First-principles data

Calculations on the etch step (*Ge)2(*GeH)GeH + H(g) → (*Ge)2GeH2 + *GeH• (H• breaking the Ge-Ge dimer bond) on Ge(100)(2×1) with two H atoms per dimer (one on each Ge) (1.28 nm² surface cell) with r2SCAN+rVV10 yield a newly formed Ge–H bond distance in the product state of 1.54 Å.